DFT results

fcc Ir in Fm-3m, (110) surface, 8.1 Å film / r2SCAN meta-GGA / mean distance to the nearest neighbour 2.609 Å / distance between the film's outermost nuclei 6.521 Å / shortest distance between two atoms 2.592 Å
rosiaite-type CaSb$_2$O$_6$, (11$\bar{2}$0) slab, 7.9 Å film / DFT (PBEsol) / mean distance to the nearest neighbour 1.995 Å / distance between the film's outermost nuclei 7.227 Å / shortest distance between two atoms 1.865 Å